formula; space group; case; method; result; measured
PbGe2Se3; Cmc2_1; -; DFT-HSE06; computed energy band gap 1.23 eV; -
wurtzstannite Cu2ZnSnS4; -; -; r2SCAN+rVV10 with independent particles and HSE06's gap, at long wavelengths; "independent-particle birefringence Δn in the long-wavelength limit 0.141; static refractive index in the independent-particle approximation 2.75"; Cu2ZnSnS4 (I-4): refractive index = 2.817 (at 590.4 nm, 300 K, spectroscopic ellipsometry)
LiMg2Si; F-43m; -; DFT-r2SCAN; "ρ 1.94 g/cc; atomization energy per atom 2.41 eV per atom; density of states at the Fermi level 0.283 per eV per atom"; -
LiLaSiS4; Ama2; wavelength: 2090; at 2090 nm, r2SCAN carried to HSE06's gap by Miller's rule; "max. d_eff (phase-matched, λ = 2090 nm) 6.01 pm/V; phase-matched figure of merit d_eff²/n³ at 2090 nm 3.32 pm²/V²; orientationally averaged second-order non-linear coefficient d for a 2090 nm pump 5.96 pm/V; largest second-harmonic d coefficient for all-parallel polarisations at a fundamental wavelength of 2090 nm 9.45 pm/V"; -